Simulation summary

bixbyite In2O3, Ga-for-In substitution complexed with a N-for-O substitution, most stable geometry for each charge state; DD-r²SCAN (remark: not checked against measurements); charge-state -1 relaxation volume, Fermi level pinned to the valence band edge -4.9 Å^3; relaxation volume at charge -1, Fermi level at the bottom of the conduction band -10.6 Å^3; lowest (most negative or least positive) strain derivative of the formation energy among defect orientations, (001) biaxial tension, charge state -1, Fermi level at the valence band maximum 54 meV/%; maximum dE_f/dε over defect orientations for biaxial tensile strain in the (001) plane, q = -1, E_F at the VBM 59 meV/%; strain derivative of the defect formation energy for uniaxial stress along [110] (tensile strain positive), charge state -1, E_F at the VBM, minimum over defect orientations 8 meV/%; upper limit over orientations of the formation energy vs. tensile strain slope, uniaxial stress along [110], charge -1, Fermi energy at the valence band edge 30 meV/%